Calculated properties

We ran PBEsol ΔSCF on r2SCAN+rVV10 geometries on a surface Hf atom (bonded to 3 O and 3 F; 2.7 Å below the adsorbate-free surface's top heavy atom) beside intact adsorbed H2O2 on amorphous HfO2 with 6.7 F per nm² (coverage 0.84 per nm²) (remark: its lab check passed, but had no case like this; one small patch, and a learned potential made the glass; the surface is metastable, as it has a lower form; a bond of the surface opens; less sure for a transition metal in a compound) and found that its Hf 4f7/2 CLS relative to the substrate component is 0.83 eV.